First-principles data

LAK on r²SCAN geometries gives an O atom (bonded to 1 In, 1 Ga and 1 Zn; 3.55 Å from the defect) at interstitial H (charge -1; as a hydroxyl; nearest metals Zn at 2.4 Å, In at 2.6 Å, In at 3.0 Å, Ga at 3.2 Å and Ga at 3.2 Å) in reduced-density amorphous InGaZnO₄ (ρ = 5.24 g cm⁻³) (remark: such values missed their lab check; a learned potential made the glass; metals trap two of the electrons, and in HSE06 such forms are almost never as stable as charge +1; includes a lasting rearrangement of the glass) a quadrupole coupling C_Q of ¹⁷O of 5.31 MHz.